Co₂NbMg (No. 123) by DFT (r2SCAN) → resistivity times mean free path along worst axis 52.0 ×10⁻¹⁶ Ω m²
Ni₂Hf₂P₃ (No. 12) by DFT (r2SCAN) → resistivity times mean free path along worst axis 27.0 ×10⁻¹⁶ Ω m²
Pt₆PdCaSr₂B₂ (No. 166) by DFT (r2SCAN) → resistivity times mean free path along worst axis 47.1 ×10⁻¹⁶ Ω m²
In₅V₂Ti₄ (No. 10) by DFT (r2SCAN) → resistivity times mean free path along worst axis 84.9 ×10⁻¹⁶ Ω m²
SnInPd₄Y₂ (No. 164) by DFT (r2SCAN) → resistivity times mean free path along worst axis 20.9 ×10⁻¹⁶ Ω m²
Al₄Zn (No. 87) by DFT (r2SCAN) → resistivity times mean free path along worst axis 6.41 ×10⁻¹⁶ Ω m²
ZnCu₅Mg₂ (No. 123) by DFT (r2SCAN) → resistivity times mean free path along worst axis 8.39 ×10⁻¹⁶ Ω m²
Ru₆Zr₅Y (No. 65) by DFT (r2SCAN) → resistivity times mean free path along worst axis 18.3 ×10⁻¹⁶ Ω m²
Au₆Sc₂Y (No. 12) by DFT (r2SCAN) → resistivity times mean free path along worst axis 22.7 ×10⁻¹⁶ Ω m²
SnGa₃Cu₄Ca₂ (No. 115) by DFT (r2SCAN) → resistivity times mean free path along worst axis 56.2 ×10⁻¹⁶ Ω m²
AlPtBiO₆ (No. 163) by DFT (r2SCAN) → resistivity times mean free path along worst axis 285 ×10⁻¹⁶ Ω m²
PtPd₁₄V (No. 123) by DFT (r2SCAN) → resistivity times mean free path along worst axis 11.9 ×10⁻¹⁶ Ω m², spin polarisation of current 6 %
Zn₄CoBa₂ (No. 139) by DFT (r2SCAN) → resistivity times mean free path along worst axis 50.7 ×10⁻¹⁶ Ω m²
NbTaZr (No. 74) by DFT (r2SCAN) → resistivity times mean free path along worst axis 11.5 ×10⁻¹⁶ Ω m²
Ir₃Rh₃Zr₂ (No. 47) by DFT (r2SCAN) → resistivity times mean free path along worst axis 10.3 ×10⁻¹⁶ Ω m²
CoVSi (No. 11) by DFT (r2SCAN) → resistivity times mean free path along worst axis 129 ×10⁻¹⁶ Ω m²
Y₂PbO₂ (No. 139) by DFT (r2SCAN) → resistivity times mean free path along worst axis 640 ×10⁻¹⁶ Ω m²
Ga₂Nb₅As (No. 140) by DFT (r2SCAN) → resistivity times mean free path along worst axis 37.4 ×10⁻¹⁶ Ω m²
Sn₃GaAg₁₂ (No. 123) by DFT (r2SCAN) → resistivity times mean free path along worst axis 12.5 ×10⁻¹⁶ Ω m²
Pd₃MgY₃ (No. 63) by DFT (r2SCAN) → resistivity times mean free path along worst axis 41.1 ×10⁻¹⁶ Ω m²
Al₅Cu₂Y (No. 71) by DFT (r2SCAN) → resistivity times mean free path along worst axis 20.4 ×10⁻¹⁶ Ω m²
VNb₃C₂As₂ (No. 156) by DFT (r2SCAN) → resistivity times mean free path along worst axis 13.7 ×10⁻¹⁶ Ω m²
Hf₆C₂ON₃ (No. 12) by DFT (r2SCAN) → resistivity times mean free path along worst axis 21.6 ×10⁻¹⁶ Ω m²
Nb₃MnS₆ (No. 182) by DFT (r2SCAN) → resistivity times mean free path along worst axis 133 ×10⁻¹⁶ Ω m², spin polarisation of current 39 %